Computed values

Task: estimate the r2SCAN+rVV10 result for CdInSbTe (R3m).
Answer: hole mass in the lightest direction 0.28 mₑ, hole mass in the heaviest direction 1.16 mₑ, density-of-states mass of the holes 0.87 mₑ, holes' distance to the next band at their edge 0.00 eV, holes' least distance to the next band, among the states near their edge 0.00 eV and distance from the holes' edge to the other spin's 0.00 eV